Calculated properties

- TiZr2S5Se [Cm, no. 8], -2.25% biaxial strain in the (001) plane: rev-vdW-DF2 median photon energy of the optical transitions 2.271 eV, strain-induced change in total energy 6.552 meV atom⁻¹, direction-averaged in-plane stress σ_ip (positive for tension) -2.129 GPa
- Pb2MgMoO6 [C2/m, no. 12]: GGA-PBEsol (remark: doubtful) median photon energy of the optical transitions 4.744 eV, directionally averaged hole effective mass (harmonic mean) 0.645 mₑ